Relaxed structures from a DFT study of these cases:
- W on Zn's site with added H near the interface of amorphous HfO2 on amorphous InGaZn4O7
- W on Zn's site near the interface of amorphous HfO2 on amorphous InGaZn4O7

They can include metastable forms and reference structures, such as a clean host or a free molecule. Learned potentials proposed many of the starting structures, and made any amorphous part.

A periodic cell (Ga11HHf40In11O157WZn43, charge +2, net moment 1 μB), relaxed in HSE06:
264
Lattice="11 0 0 0 11 0 0 0 26.5684" pbc="T T T"
O 4.39 8.536 0.175
O 10.979 7.053 0.515
O 2.979 6.414 0.613
In 1.447 2.462 0.85
O 9.733 9.437 0.809
O 6.757 8.908 0.944
Zn 0.185 10.728 1.024
Zn 7.345 7.048 1.09
O 6.168 5.498 1.275
Zn 5.902 1.746 1.443
Zn 2.852 8.303 1.446
O 1.323 4.432 1.465
O 1.857 9.899 1.518
In 8 10.438 1.544
O 5.142 10.935 1.525
O 10.852 1.528 1.987
Zn 4.427 5.979 1.971
Zn 3.297 0.015 2.204
O 7.83 1.382 2.197
Zn 10.187 7.861 2.159
O 2.594 1.82 2.484
Zn 5.533 9.095 2.536
O 5.362 3.201 2.558
Ga 9.29 2.326 2.723
O 8.866 4.083 2.675
Zn 6.887 4.334 2.688
O 8.437 7.21 2.756
O 4.215 7.766 2.883
Zn 1.459 5.151 3.21
O 3.443 5.396 3.615
O 0.101 6.49 3.647
O 7.03 9.943 3.57
Zn 0.961 1.822 3.733
In 3.703 3.19 3.718
O 10.236 9.148 3.897
In 9.018 5.673 4.11
O 3.949 10.559 4.062
Zn 5.751 0.199 4.412
O 1.698 3.514 4.428
Zn 8.2 8.639 4.384
O 9.937 1.865 4.464
O 7.054 4.88 4.603
Ga 3.595 7.03 4.603
O 2.164 8.338 4.618
Zn 10.11 10.926 4.678
Ga 0.376 7.934 4.771
O 4.983 2.071 5.028
O 1.218 0.282 5.146
Ga 2.689 10.019 5.218
Zn 6.314 3.378 5.477
O 8.254 7.18 5.649
O 5.016 7.399 5.71
Zn 1.026 4.658 5.909
O 10.018 4.955 5.856
Zn 9.534 3.052 6.065
Zn 6.49 6.155 6.073
O 8.86 10.456 6.075
O 2.337 6.079 6.275
O 5.97 10.87 6.411
O 0.044 7.944 6.579
Ga 1.107 1.311 6.713
O 7.727 2.446 6.716
Zn 5.33 8.997 6.742
Zn 4.595 1.329 6.756
Ga 7.658 0.541 6.927
O 0.405 2.973 6.927
O 5.32 4.537 6.888
O 3.242 9.492 6.942
In 9.418 6.553 7.306
Zn 10.107 9.579 7.297
O 2.792 1.119 7.434
Zn 3.659 5.306 7.5
Zn 1.949 7.693 7.543
O 0.06 0.253 7.81
O 7.581 5.572 8.005
In 6.553 3.681 8.389
O 6.29 8.364 8.373
O 5.156 2.075 8.48
Ga 2.626 10.474 8.534
O 7.729 0.304 8.737
Zn 0.55 3.912 8.712
O 9.294 8.432 8.7
O 10.593 5.616 8.784
O 2.524 4.187 8.924
O 3.414 6.931 8.856
O 1.445 9.085 8.928
Zn 3.253 2.396 9.227
Zn 4.569 8.381 9.412
Zn 5.752 0.601 9.521
Ga 0.215 0.881 9.546
In 6.704 6.452 9.664
O 4.19 10.291 9.65
O 10.66 2.571 9.801
In 7.608 9.387 9.773
O 2.026 0.79 9.877
O 5.23 5.002 10.072
In 10.772 8.9 10.171
O 7.245 3.18 10.341
In 3.201 5.586 10.446
Zn 8.249 1.445 10.472
Ga 10.171 5.952 10.519
O 10.151 10.859 10.625
O 5.969 8.026 10.851
O 6.869 0.072 11.027
O 8.323 6.049 10.99
O 3.995 2.188 11.082
O 0.428 7.201 11.116
Zn 5.517 3.441 11.341
O 8.78 8.77 11.443
In 3.418 0.111 11.559
Zn 10.841 2.716 11.73
O 10.438 4.614 11.723
Zn 8.439 4.136 11.754
O 2.259 4.731 12.135
O 9.01 2.169 12.182
O 3.576 7.095 12.183
Zn 1.863 8.099 12.227
O 1.799 9.988 12.166
Zn 9.328 10.385 12.365
Zn 2.734 2.82 12.506
Ga 5.126 8.071 12.497
Zn 8.186 7.332 12.627
O 4.91 9.892 12.812
Zn 6.406 0.182 12.87
O 1.006 2.034 13.069
O 4.971 4.12 13.134
Zn 0.531 5.539 13.071
O 3.651 1.097 13.495
Zn 3.511 5.404 13.504
O 6.319 7.051 13.511
O 6.455 1.969 13.681
O 8.259 0.188 13.764
O 8.115 4.202 13.768
O 9.697 6.524 13.758
Zn 1.095 10.858 13.781
Ga 8.32 2.204 13.928
O 1.174 7.402 13.931
O 10.394 9.63 13.888
Zn 6.371 5.019 14.132
Hf 4.753 2.388 14.656
O 8.224 8.478 14.659
Zn 4.027 10.42 14.67
O 2.874 3.288 14.814
O 0.11 4.613 14.766
W 10.41 7.962 14.797
Hf 0.851 2.741 15.027
O 4.491 8.421 15.026
O 2.171 9.83 15.173
O 9.639 2.586 15.338
O 3.188 5.928 15.338
Hf 9.204 4.915 15.422
O 0.683 0.814 15.55
Hf 2.544 7.838 15.541
Hf 8.536 10.251 15.515
Hf 6.341 7.775 15.555
O 7.294 5.979 15.748
O 5.182 4.009 15.894
O 4.861 0.798 15.982
H 9.393 7.19 15.983
O 7.632 0.925 16.278
O 0.618 7.414 16.254
O 10.18 9.447 16.41
O 6.821 9.53 16.478
O 7.943 3.801 16.558
Hf 3.265 4.507 16.78
O 1.544 3.383 16.9
Hf 1.135 10.437 16.99
O 5.359 6.828 17.167
O 2.647 8.691 17.409
Hf 6.018 0.18 17.512
Hf 8.756 2.135 17.476
Hf 6.466 4.883 17.469
O 9.736 5.692 17.593
Hf 10.34 7.585 17.837
O 2.131 0.751 17.99
O 10.396 0.764 17.97
O 2.859 6.006 18.168
O 4.738 4.131 18.301
Hf 0.967 2.26 18.536
O 10.156 3.239 18.524
Hf 4.071 7.704 18.481
O 4.925 9.789 18.573
O 7.773 0.534 18.74
O 8.724 8.566 18.676
O 0.248 9.404 18.729
O 7.558 3.217 18.814
O 7.431 5.914 18.925
O 5.256 1.442 19.081
O 2.29 3.651 19.34
Hf 9.053 4.755 19.425
O 0.536 6.988 19.409
Hf 9.504 10.496 19.52
O 5.612 7.507 19.849
Hf 4.214 3.145 20.012
Hf 1.851 5.51 20.086
Hf 7.666 7.692 20.208
Hf 4.445 10.83 20.28
O 2.971 7.497 20.36
Hf 1.162 8.717 20.429
O 2.499 10.216 20.366
O 0.815 1.852 20.508
Hf 7.252 1.913 20.522
O 9.161 1.183 20.706
O 10.893 4.624 20.68
O 9.014 6.392 20.848
O 8.611 9.398 21.047
O 3.494 1.485 21.067
O 5.869 3.372 21.066
O 8.508 3.685 21.132
O 3.62 4.939 21.106
O 10.994 10.314 21.076
O 6.264 0.226 21.177
Hf 10.291 2.662 21.564
Hf 4.776 7.375 21.691
Hf 1.742 0.555 21.814
O 4.631 9.439 21.829
O 10.988 7.925 22.067
O 6.755 8.073 22.142
O 1.453 5.924 22.207
Hf 10.221 5.822 22.426
O 5.844 5.864 22.589
O 7.412 2.114 22.715
Hf 9.843 9.727 22.782
Hf 6.357 10.073 22.845
O 10.991 1.167 22.878
Hf 6.722 4.021 22.878
O 1.819 9.607 22.889
O 1.864 3.276 22.98
Hf 3.106 4.702 23.107
O 10.393 3.876 23.207
O 3.558 7.149 23.29
O 8.335 5.452 23.397
Hf 1.529 7.624 23.495
O 8.225 10.723 23.48
O 4.716 3.483 23.631
O 2.441 0.941 23.737
O 8.879 8.161 23.741
Hf 7.135 7.033 24.054
O 5.662 0.449 24.208
Hf 0.642 2.422 24.462
O 10.971 6.612 24.463
O 5.909 8.752 24.512
Hf 7.768 1.408 24.642
O 10.887 9.521 24.601
Hf 4.099 1.888 24.843
O 2.474 5.647 24.825
O 7.32 3.538 24.897
Zn 9.238 4.033 24.919
Hf 1.909 10.384 24.948
O 9.588 1.97 24.961
O 5.626 6.042 25.198
O 2.232 8.378 25.246
Hf 3.962 7.119 25.45
O 2.464 2.83 25.63
Hf 9.878 8.032 25.623
O 3.667 0.002 25.771
O 0.044 3.982 25.77
O 8.192 6.991 25.879
O 0.852 0.8 25.989
Hf 5.518 10.105 26.13
O 7.292 0.229 26.245
Zn 5.994 4.353 26.195
O 5.28 2.511 26.297
Hf 1.137 5.577 26.396

A periodic cell (Ga11HHf40In11O157WZn43, charge +1, net moment 2 μB), relaxed in HSE06:
264
Lattice="11 0 0 0 11 0 0 0 26.5684" pbc="T T T"
O 4.372 8.566 0.061
O 10.932 7.058 0.484
O 2.959 6.407 0.599
O 9.719 9.441 0.842
In 1.507 2.447 0.864
O 6.748 8.904 0.905
Zn 7.356 7.052 1.072
Zn 0.161 10.733 1.052
O 6.192 5.497 1.286
Zn 5.934 1.714 1.386
O 1.3 4.412 1.447
Zn 2.881 8.314 1.423
O 1.887 9.921 1.394
O 5.17 10.912 1.497
In 7.98 10.423 1.558
Zn 4.441 5.973 1.944
O 10.902 1.506 2.015
Zn 10.191 7.847 2.149
Zn 3.334 10.998 2.154
O 7.836 1.337 2.284
O 2.649 1.794 2.473
O 5.402 3.165 2.504
Zn 5.534 9.075 2.532
O 8.933 4.015 2.611
Zn 6.943 4.268 2.649
O 8.46 7.145 2.734
Ga 9.328 2.256 2.764
O 4.207 7.742 2.825
Zn 1.5 5.083 3.208
O 3.487 5.331 3.558
O 0.15 6.447 3.601
O 7.072 9.86 3.574
Zn 1.008 1.76 3.749
In 3.788 3.142 3.72
O 10.267 9.087 3.895
O 4.021 10.525 4
In 9.107 5.579 4.054
Zn 5.83 0.184 4.382
O 1.775 3.45 4.414
Zn 8.246 8.537 4.375
O 9.977 1.768 4.497
O 7.161 4.739 4.557
Ga 3.594 6.924 4.613
O 2.21 8.286 4.551
Ga 0.427 7.884 4.738
Zn 10.16 10.829 4.796
O 5.089 2.033 5.019
O 1.288 0.209 5.122
Ga 2.77 9.956 5.153
Zn 6.469 3.277 5.547
O 5.116 7.366 5.537
O 8.318 7.039 5.607
O 10.14 4.843 5.773
Zn 1.157 4.582 5.929
Zn 6.519 6.076 5.891
Zn 9.618 2.963 6.108
O 2.534 5.986 6.203
O 9.029 10.266 6.24
O 6.075 10.809 6.371
O 0.194 7.827 6.554
Zn 5.434 8.933 6.607
Ga 1.21 1.225 6.705
Zn 4.728 1.284 6.759
O 7.84 2.276 6.783
O 3.35 9.411 6.848
O 0.508 2.886 6.912
O 5.502 4.525 6.863
Ga 7.782 0.364 6.985
In 9.55 6.415 7.229
O 2.916 1.056 7.369
Zn 2.062 7.629 7.469
Zn 3.83 5.217 7.609
Zn 10.395 9.403 7.551
O 0.175 0.196 7.82
O 7.921 5.224 8.077
O 6.435 8.148 8.142
O 5.25 2.015 8.517
In 6.642 3.575 8.477
Ga 2.803 10.426 8.466
O 10.797 5.465 8.639
Zn 0.632 3.734 8.727
O 9.471 8.081 8.702
O 7.697 0 8.792
O 3.445 6.888 8.781
O 2.591 4.146 8.927
O 1.6 9.061 8.878
Zn 4.711 8.274 9.226
Zn 3.323 2.352 9.269
Zn 5.941 0.45 9.417
In 6.852 6.347 9.39
O 4.377 10.173 9.482
Ga 0.365 0.748 9.582
In 7.919 9.105 9.558
O 5.322 4.96 9.725
O 2.217 0.684 9.844
O 10.851 2.433 9.892
Ga 10.326 6.021 10.293
In 2.72 5.77 10.405
O 6.116 7.854 10.593
O 10.509 10.504 10.598
O 7.22 3.344 10.697
In 0.865 8.955 10.826
O 8.541 6.376 10.857
O 0.867 6.885 10.865
O 3.956 2.27 11.17
Zn 5.28 3.755 11.244
O 6.089 0.413 11.356
In 3.911 0.075 11.511
O 10.399 4.654 11.612
O 8.21 9.296 11.638
Zn 8.447 4.494 11.666
Zn 10.591 2.684 11.77
Zn 7.167 1.849 11.942
O 2.155 4.644 12.08
O 3.748 6.73 12.109
O 2.193 9.924 12.148
Ga 5.341 7.579 12.197
Zn 9.491 10.822 12.177
Zn 2.522 2.757 12.327
Zn 8.437 7.538 12.522
O 9.026 1.711 12.59
H 10.943 8.578 12.599
O 4.781 9.3 12.553
Zn 6.646 10.007 12.551
O 0.913 1.889 12.988
Zn 0.591 5.572 12.979
Zn 2.943 8.365 13.095
O 5.105 4.11 13.171
O 6.583 7.038 13.417
Zn 3.444 5.153 13.498
O 3.886 0.636 13.645
O 8.348 4.358 13.628
Zn 1.869 0.099 13.79
O 1.465 7.214 13.826
O 6.702 2.027 13.932
O 9.693 9.982 13.892
Zn 6.536 5.048 13.953
O 9.579 6.974 13.982
Ga 8.45 2.582 14.298
O 2.892 3.064 14.345
W 0.007 8.486 14.418
O 6.8 9.665 14.472
Hf 4.797 2.335 14.636
O 10.956 4.513 14.619
Zn 4.736 10.201 14.745
Hf 0.907 2.708 14.948
O 4.262 8.254 15.014
O 1.751 9.402 15.046
O 3.12 5.662 15.311
O 9.836 2.04 15.423
Hf 9.32 5.447 15.356
O 1.276 0.84 15.539
Hf 6.373 7.771 15.527
Hf 8.54 10.083 15.488
O 7.226 5.889 15.601
Hf 2.458 7.49 15.857
O 4.917 0.87 16.088
O 5.081 3.81 16.061
O 0.42 7.321 16.104
O 8.147 3.74 16.173
O 8.292 8.235 16.203
O 10.425 9.568 16.265
O 7.685 0.632 16.405
O 1.688 3.38 16.746
Hf 3.321 4.609 17.012
O 5.458 6.708 17.048
O 5.872 9.259 16.959
Hf 1.294 10.46 17
Hf 6.55 4.842 17.348
Hf 8.838 2.155 17.35
O 9.583 5.931 17.351
O 2.733 8.999 17.383
Hf 10.13 7.893 17.614
Hf 5.949 0.25 17.655
O 2.936 6.481 17.736
O 10.382 0.904 18.049
O 2.11 0.858 18.129
Hf 4.499 8.153 18.121
O 10.184 3.434 18.319
Hf 0.977 2.402 18.494
O 4.826 4.409 18.453
O 7.564 3.37 18.568
O 0.191 9.522 18.65
O 7.71 0.697 18.828
O 8.682 8.815 18.818
O 7.449 6.027 18.855
O 4.808 10.073 18.901
O 2.305 3.991 19.103
O 5.233 1.642 19.189
O 0.437 7.079 19.25
Hf 9.101 4.915 19.313
Hf 9.446 10.67 19.568
O 5.526 7.619 19.787
Hf 4.197 3.341 20.044
Hf 1.686 5.704 20.168
Hf 7.606 7.766 20.198
Hf 1.105 8.83 20.335
Hf 4.389 0.067 20.524
O 0.772 2.055 20.485
Hf 7.234 2.099 20.471
O 2.445 10.354 20.53
O 10.862 4.758 20.647
O 2.736 7.548 20.582
O 9.115 1.305 20.757
O 8.977 6.507 20.827
O 8.544 3.768 20.88
O 10.923 10.414 21.048
O 3.381 1.738 21.144
O 5.857 3.544 21.082
O 3.468 4.983 21.169
O 8.408 9.608 21.2
O 6.239 0.482 21.311
Hf 10.23 2.808 21.571
Hf 4.656 7.469 21.653
Hf 1.638 0.731 21.85
O 4.679 9.535 21.883
O 10.976 8.021 21.987
O 6.705 8.059 22.082
O 1.336 5.92 22.274
Hf 10.093 5.964 22.475
O 5.697 5.954 22.573
O 7.49 2.367 22.714
Hf 6.568 10.079 22.721
Hf 9.876 9.854 22.809
O 10.866 1.213 22.891
O 1.652 3.22 22.914
Hf 6.518 4.125 22.977
O 1.659 9.728 22.986
Hf 2.896 4.643 23.111
O 10.254 4.01 23.196
O 8.201 5.515 23.35
O 3.518 7.286 23.323
Hf 1.503 7.708 23.431
O 4.583 3.512 23.624
O 8.284 10.862 23.557
O 8.86 8.214 23.677
O 2.377 0.982 23.777
Hf 7.073 7.106 24.041
O 5.705 0.535 24.182
O 10.913 6.712 24.4
Hf 0.526 2.428 24.521
O 6.053 8.882 24.458
Hf 7.695 1.499 24.646
O 10.779 9.642 24.685
Hf 4.069 1.87 24.835
O 2.405 5.654 24.803
Zn 9.152 4.108 24.917
O 9.522 2.061 25.029
O 7.237 3.622 24.958
Hf 1.858 10.401 25.001
O 5.584 6.085 25.183
O 2.114 8.375 25.253
Hf 3.879 7.109 25.428
O 2.407 2.882 25.592
Hf 9.846 8.075 25.603
O 3.668 0.018 25.747
O 10.98 4.066 25.724
O 8.166 7.019 25.839
O 0.81 0.853 26.019
Hf 5.542 10.136 26.065
Zn 5.935 4.386 26.247
O 7.263 0.332 26.294
O 5.205 2.543 26.295
Hf 1.101 5.584 26.405

A periodic cell (Ga11HHf40In11O157WZn43, net moment 1 μB), relaxed in HSE06:
264
Lattice="11 0 0 0 11 0 0 0 26.5684" pbc="T T T"
O 4.383 8.562 0.017
O 10.928 7.054 0.485
O 2.966 6.395 0.575
O 9.714 9.438 0.849
In 1.499 2.469 0.861
O 6.74 8.906 0.906
Zn 7.352 7.058 1.081
Zn 0.133 10.753 1.056
O 1.907 9.948 1.216
O 6.185 5.504 1.276
Zn 5.929 1.718 1.397
O 1.294 4.432 1.433
Zn 2.888 8.323 1.383
O 5.171 10.914 1.477
In 7.974 10.419 1.576
Zn 4.434 5.969 1.943
O 10.888 1.517 2.006
Zn 3.328 0.006 2.113
Zn 10.176 7.838 2.159
O 7.822 1.347 2.269
O 2.637 1.792 2.46
O 5.372 3.183 2.479
Zn 5.524 9.081 2.547
O 8.915 4.025 2.603
Zn 6.923 4.271 2.651
O 8.442 7.153 2.739
Ga 9.311 2.266 2.766
O 4.184 7.753 2.79
Zn 1.482 5.093 3.202
O 3.473 5.338 3.547
O 0.133 6.457 3.59
O 7.06 9.868 3.575
Zn 0.993 1.766 3.747
In 3.775 3.146 3.725
O 10.262 9.097 3.884
O 4.004 10.524 3.964
In 9.085 5.587 4.058
Zn 5.811 0.193 4.386
O 1.755 3.459 4.396
Zn 8.244 8.569 4.419
O 9.963 1.774 4.491
O 2.198 8.296 4.525
O 7.138 4.745 4.551
Ga 3.572 6.925 4.61
Ga 0.417 7.89 4.732
Zn 10.151 10.836 4.799
O 5.082 2.04 5.013
O 1.277 0.212 5.109
Ga 2.764 9.962 5.141
O 5.109 7.381 5.5
Zn 6.47 3.28 5.562
O 8.301 7.043 5.617
O 10.128 4.85 5.771
Zn 1.145 4.589 5.922
Zn 6.5 6.085 5.89
Zn 9.609 2.968 6.112
O 2.53 5.993 6.188
O 9.002 10.233 6.218
O 6.059 10.807 6.369
O 0.186 7.826 6.546
Zn 5.421 8.927 6.608
Ga 1.199 1.23 6.696
Zn 4.725 1.296 6.763
O 7.836 2.269 6.779
O 3.342 9.407 6.835
O 0.505 2.896 6.906
O 5.504 4.538 6.875
Ga 7.774 0.355 6.976
In 9.539 6.414 7.239
O 2.905 1.047 7.35
Zn 2.054 7.63 7.458
Zn 10.395 9.402 7.546
Zn 3.819 5.216 7.604
O 0.134 0.217 7.802
O 7.931 5.219 8.11
O 6.425 8.142 8.146
O 5.233 2.014 8.529
In 6.647 3.567 8.487
Ga 2.797 10.431 8.454
O 10.81 5.479 8.644
Zn 0.624 3.739 8.723
O 9.492 8.085 8.723
O 3.428 6.894 8.775
O 1.574 9.077 8.849
O 7.693 10.998 8.789
O 2.585 4.143 8.923
Zn 4.704 8.274 9.224
Zn 3.316 2.353 9.27
Zn 5.936 0.442 9.413
In 6.831 6.346 9.403
O 4.358 10.172 9.492
Ga 0.344 0.759 9.564
In 7.921 9.103 9.56
O 2.196 0.694 9.827
O 5.294 4.968 9.752
O 10.833 2.443 9.892
Ga 10.322 6.031 10.295
In 2.729 5.758 10.399
O 6.099 7.871 10.61
O 10.495 10.518 10.595
O 7.208 3.342 10.72
In 0.837 8.959 10.789
O 8.536 6.38 10.873
O 0.867 6.89 10.887
O 3.945 2.262 11.181
Zn 5.271 3.747 11.254
O 6.078 0.396 11.364
In 3.9 0.074 11.508
O 10.395 4.658 11.617
Zn 8.442 4.498 11.667
O 8.211 9.294 11.655
Zn 10.583 2.686 11.769
Zn 7.161 1.836 11.944
O 2.155 4.642 12.088
O 3.744 6.726 12.124
O 2.171 9.93 12.126
Ga 5.336 7.577 12.215
Zn 9.484 10.82 12.182
Zn 2.51 2.756 12.329
Zn 8.441 7.535 12.528
O 9.023 1.71 12.598
H 10.956 8.582 12.62
O 4.756 9.29 12.611
Zn 6.64 9.993 12.556
O 0.905 1.889 12.997
Zn 0.589 5.575 12.971
Zn 2.885 8.346 13.024
O 5.106 4.099 13.191
O 6.579 7.035 13.435
Zn 3.444 5.143 13.503
O 8.357 4.355 13.64
O 3.875 0.636 13.65
Zn 1.861 0.097 13.787
O 1.471 7.209 13.839
O 6.702 2.018 13.942
O 9.709 9.996 13.906
Zn 6.542 5.045 13.95
O 9.586 6.976 13.993
Ga 8.452 2.576 14.298
O 2.892 3.062 14.354
W 0.014 8.488 14.429
O 6.813 9.653 14.483
Hf 4.797 2.325 14.639
O 10.966 4.517 14.627
Zn 4.721 10.18 14.721
Hf 0.909 2.708 14.953
O 1.768 9.403 15.047
O 4.3 8.255 15.113
O 3.132 5.661 15.317
O 9.841 2.045 15.429
Hf 9.328 5.444 15.358
O 1.28 0.839 15.546
Hf 6.393 7.765 15.545
Hf 8.548 10.079 15.494
O 7.235 5.88 15.606
Hf 2.471 7.491 15.859
O 4.926 0.852 16.088
O 5.085 3.796 16.075
O 0.429 7.32 16.114
O 8.15 3.737 16.187
O 8.322 8.223 16.212
O 10.437 9.571 16.272
O 7.699 0.632 16.408
O 1.695 3.377 16.753
Hf 3.33 4.605 17.016
O 5.94 9.252 17.004
Hf 1.302 10.46 17.005
O 5.489 6.696 17.071
Hf 8.848 2.153 17.356
Hf 6.559 4.836 17.353
O 9.591 5.927 17.358
O 2.724 8.994 17.402
Hf 10.137 7.893 17.614
Hf 5.96 0.246 17.656
O 2.954 6.481 17.737
O 2.122 0.853 18.137
O 10.395 0.902 18.052
Hf 4.515 8.16 18.106
O 10.195 3.431 18.323
Hf 0.986 2.396 18.498
O 4.833 4.409 18.462
O 7.576 3.368 18.58
O 0.194 9.521 18.657
O 7.723 0.698 18.831
O 8.692 8.815 18.826
O 7.459 6.022 18.87
O 4.784 10.085 18.888
O 2.316 3.987 19.105
O 5.241 1.643 19.192
Hf 9.116 4.914 19.317
O 0.451 7.076 19.251
Hf 9.456 10.67 19.579
O 5.529 7.633 19.781
Hf 4.208 3.333 20.047
Hf 1.695 5.699 20.169
Hf 7.614 7.758 20.192
Hf 1.115 8.827 20.335
Hf 4.399 0.066 20.527
O 0.786 2.04 20.486
Hf 7.249 2.104 20.475
O 10.879 4.753 20.643
O 2.742 7.54 20.599
O 2.456 10.347 20.56
O 9.131 1.311 20.759
O 8.997 6.51 20.826
O 8.565 3.768 20.884
O 5.868 3.55 21.08
O 10.936 10.409 21.054
O 3.397 1.732 21.163
O 3.466 4.962 21.18
O 8.418 9.616 21.21
O 6.255 0.481 21.3
Hf 10.253 2.81 21.574
Hf 4.667 7.474 21.651
Hf 1.648 0.726 21.876
O 4.704 9.537 21.879
O 10.996 8.018 21.988
O 6.723 8.053 22.073
O 1.345 5.907 22.278
Hf 10.097 5.971 22.484
O 5.702 5.956 22.558
O 7.488 2.372 22.712
Hf 6.605 10.074 22.703
Hf 9.907 9.861 22.827
O 10.859 1.196 22.894
O 1.627 3.174 22.88
Hf 6.516 4.129 22.981
O 1.645 9.728 23.027
Hf 2.872 4.598 23.104
O 10.256 4.017 23.194
O 8.205 5.516 23.343
O 3.541 7.326 23.329
Hf 1.523 7.702 23.432
O 4.58 3.504 23.613
O 8.304 10.869 23.555
O 8.885 8.207 23.671
O 2.361 0.969 23.812
Hf 7.089 7.11 24.04
O 5.721 0.538 24.171
O 10.922 6.71 24.404
O 6.095 8.892 24.444
Hf 0.526 2.403 24.528
Hf 7.692 1.496 24.647
O 10.768 9.662 24.72
Hf 4.077 1.86 24.833
O 2.409 5.65 24.772
Zn 9.163 4.1 24.916
O 9.524 2.06 25.028
O 7.247 3.624 24.957
Hf 1.865 10.382 25.072
O 5.599 6.072 25.163
O 2.095 8.342 25.268
Hf 3.893 7.088 25.414
O 2.419 2.892 25.577
Hf 9.851 8.079 25.614
O 3.694 0.018 25.74
O 10.994 4.061 25.716
O 8.166 7.029 25.84
O 0.805 0.874 26.027
Hf 5.566 10.133 26.057
O 7.288 0.317 26.284
O 5.224 2.533 26.281
Zn 5.948 4.379 26.254
Hf 1.105 5.597 26.386
